r2SCAN predicts that a neutral vacancy on the Sb sublattice (V_{Sb}) in tetragonal cobalt nickel antimonide (CoNi2Sb) (P4/mmm) (cell size N_atoms = 32) has an electronic DOS in a window of about ±0.4 eV centered on the Fermi energy of 0.681 states/eV per atom, a spin polarisation in the vicinity of the Fermi level of -26.43 %, a total magnetic moment per cell of 16.96 μ_B and a largest single-site spin moment (m_max) of 1.762 μ_B.

r2SCAN predicts that Si substituting for In (site 3 of 3) in In3Ga5P2As6 (P1) (1 in 6) (remark: doubtful) has a substitution energy E_sub of 1.18 eV.

HSE06 predicts that a (110)-oriented surface of cubic sodium lead iridium hydride (NaPbIrH6) (F-43m) (thickness t = 7.8 Å) has an electron affinity of 2.55 eV.

r²SCAN+SOC gives a (110)-oriented surface of cubic gold silver antimonide (AuAgSb) (F-43m) (thickness t = 4.5 Å) (remark: doubtful) a work function Φ of 4.75 eV.

PBEsol predicts that a neutral Se interstitial in CuMnSeTe (Cm) (32-atom cell) has a maximum displacement of a host atom from its unrelaxed position of 2.217 Å.

r2SCAN predicts that neutral antisite Mg on the Cd sublattice (Mg_{Cd}) (site 1 of 5) in monoclinic Cd5 Mg2 S1 Te6 (Cm) (cell size N_atoms = 28) has an avg. 1NN radial relaxation around the defect (+ outward, − inward) of -0.060 Å and a maximum displacement of a host atom from its unrelaxed position of 0.076 Å.

TASK predicts that tetragonal Ta-Ru-In compound Ta2Ru3In (P4/mmm) has an electronic DOS in a window of about ±0.4 eV centered on the Fermi energy of 0.715 states/eV per atom.

N12 predicts that orthorhombic rubidium aluminum sulfide (RbAlS2) (Ama2) has a computed band gap E_g of 3.56 eV.

PBEsol predicts that the (10-10) trigonal Mn-Ni-Zn compound MnNi3Zn2 surface (P-3m1) (thickness t = 10.4 Å) has a mean nearest-neighbor separation of 2.397 Å, a height difference between the highest and lowest nuclei in the film of 9.230 Å and a minimum interatomic distance of 2.259 Å.

LDA predicts that a (311)-oriented surface of damiaoite (PtIn2) (thickness t = 5.8 Å) has a work function Φ of 4.40 eV.

HSE06+D3(BJ) predicts that substitutional Sb on the S site (Sb_{S}) (site 6 of 8) in trigonal tantalum tungsten vanadium sulfide (Ta2WVS8) (P3m1) (substituted fraction x = 1/24) has a largest single-site spin moment (m_max) of 1.143 μ_B.

HSE06 predicts that the (10-10) layered LiMoO2 surface (R-3m) (thickness t = 4.8 Å) has a computed band gap E_g of 0.00 eV.